Calculated properties

[r²SCAN+rVV10] Rb3Ag2PdBr9 in P-3m1, #164: dNN(Pd–Br) = 2.55 Å, dNN(Ag–Br) = 2.67 Å, dNN(Rb–Br) = 3.67 Å
[r²SCAN+rVV10] AgCd2GaSe4 in Cm, #8: dNN(Ga–Se) = 2.36 Å, dNN(Cd–Se) = 2.56 Å, dNN(Ag–Se) = 2.61 Å
[r²SCAN] Cd2ZrF8 in I-42m, #121: dNN(Zr–F) = 2.02 Å, dNN(Cd–F) = 2.17 Å
[r²SCAN] SnNb(PO4)3 in R3c: dNN(P–O) = 1.51 Å, dNN(Nb–O) = 1.94 Å, dNN(Sn–O) = 2.01 Å
[r²SCAN] Ga3Sn5 in Cmmm, #65: dNN(Ga–Sn) = 2.93 Å, smallest tin–tin separation d_min = 3.22 Å
[r²SCAN] SrPd in Cmcm: smallest palladium–palladium separation d_min = 2.77 Å, dNN(Sr–Pd) = 3.19 Å
[r²SCAN] La3YNi8 in R3m, #160: smallest nickel–nickel separation d_min = 2.53 Å, dNN(La–Ni) = 2.97 Å, dNN(Y–Ni) = 2.98 Å
[r²SCAN] RaSc2F8 in C2/m, #12: dNN(Sc–F) = 2.11 Å, dNN(Ra–F) = 2.78 Å